First-principles data

We ran r²SCAN+U, with Pr³⁺ and U = 5 eV on CaPr$_2$Te$_4$ (#122) (U: 5, valence: 3) and found that its position of the highest filled 4f level by r2SCAN+U is -4.6 eV and its position of the lowest empty 4f level by r2SCAN+U is 1.5 eV.

When perovskite thulium orthochromite (U: 5, valence: 3) is calculated with r²SCAN+U, with Tm³⁺ and U = 5 eV, the position of the highest filled 4f level by r2SCAN+U is -3.3 eV and the position of the lowest empty 4f level by r2SCAN+U is 3.0 eV.